DFT results

[r2SCAN] hexagonal Li3FeSi2O7 [P63]: bulk modulus = 92 GPa
[r2SCAN] defect chalcopyrite HgGa2Se4: magnetic moment = 0.0 μB/atom